{"formula": "(112̄0) Cd1 K2 P2 Rb2 surface", "sg": "#166", "case": "8.7 Å slab", "xc": "SG4", "conduction band minimum below the vacuum level [eV]": 2.22}
{"formula": "KAuCdS2", "sg": "P2/c", "xc": "HSE06", "calculated bandgap [eV]": 2.96}